compound & symmetry & method & ΔE_f [eV per atom] \\
\hline
Pd7Sc2Nb12Mo8Se8S32 & R3m & DFT (r2SCAN) & -1.1 \\